| compound | space group | theory | result |
|---|---|---|---|
| NaCePo2 | R-3m, No. 166 | r2SCAN+rVV10 shifted to the HSE06 gap | calculated onset above band gap 0.85 eV; onset of direct absorption at 10 per μm 2.99 eV; direct absorption at 589 nm 0.52 per μm; efficiency of an ideal solar cell 0.5 μm thick by direct absorption 10.3 % |
| MgMn2O4 | I41/amd | r2SCAN+U | energy above hull 0.0 meV/atom; density 4.30 g/cm³ |
| Zn2WMoO6 | P21/c, No. 14 | r2SCAN+U | bulk modulus 210 GPa |
| KZrSnF7 | Pmna, No. 53 | HSE06 | calculated least direct gap 5.43 eV; calculated band gap with spin-orbit coupling 5.22 eV; calculated least direct gap with spin-orbit coupling 5.42 eV |
| BaAg2Sn2 | I4/mmm, No. 139 | r²SCAN | states at the Fermi level 0.35 per eV per atom |
| SrAu2Al3 | C2/m, No. 12 | r²SCAN | states at the Fermi level per eV per atom of its element (Sr 4d) 0.57; states at the Fermi level per eV per atom of its element (Au 5d) 0.088; states at the Fermi level per eV per atom of its element (Al 3p) 0.44 |
| Mn2SnF6 | C2/m, No. 12 | r2SCAN+U shifted to the HSE06 gap | refractive index at 589 nm (at 6° from a) 1.65; refractive index at 589 nm (along b) 1.66; refractive index at 589 nm (nearly perpendicular to the ab plane) 1.66 |
| Ca2PdGa12 | P4/mmm, No. 123 | r²SCAN | reflectance (450 nm) 63 %; reflectance (550 nm) 62 %; reflectance (633 nm) 60 %; reflectance (650 nm) 59 % |
| SrIr3Ge2 | P6/mmm, No. 191 | r²SCAN | nearest neighbours (Ir–Ge) 2.50 Å; nearest neighbours (Sr–Ge) 3.30 Å |
| CaPtAl5 | P4/mmm, No. 123 | r²SCAN | states at Fermi level with spin-orbit coupling 0.24 per eV per atom; cohesive energy with spin-orbit coupling 4.13 eV/atom |
| Fr3AuSe2 | R-3c | r2SCAN+rVV10 | formation energy -1.1 eV per atom |
| PbSiH2F8 | C2/m, No. 12 | r2SCAN+rVV10 shifted to the HSE06 gap | onset of direct absorption at 1 per μm 6.57 eV; calculated onset above band gap 0.18 eV; onset of direct absorption at 10 per μm 6.99 eV; direct absorption at 589 nm 0.00 per μm; efficiency of an ideal solar cell 0.5 μm thick by direct absorption 0.0 % |